Computed values

Calculations on a C atom (bonded to H and 2 C, and to Si of the surface; one of 2 alike) of intact adsorbed pyridine on bare (0001)-oriented β-Si3N4 surface (θ = 0.67 nm⁻²) with r2SCAN on r2SCAN+rVV10 geometries (remark: the surface is metastable, as it has a lower form) yield a Bader charge of C (ground state) of -0.67 e, a Bader charge of C (with the core hole, counting its charge) of -1.33 e, an adsorbate's gain of Bader electrons with the core hole (which overstates the charge transfer) of 0.49 and a range of the initial-state C 1s shifts over the like atoms (highest less lowest) of 0.30 eV. With r2SCAN on r2SCAN+rVV10 geometries, we obtain for a C atom (bonded to 2 H, C and Ga; one of 3 alike) of intact adsorbed GaEt3 on Ir(111) slab with a p(2×2) array of O adatoms in threefold fcc positions (¼ monolayer) (θ = 0.98 nm⁻²) (remark: at best metastable, as a reacted form is lower) a Bader charge of C (ground state) of -0.35 e, a Bader charge of C (with the core hole, counting its charge) of -1.16 e and an adsorbate's gain of Bader electrons with the core hole (which overstates the charge transfer) of 0.42.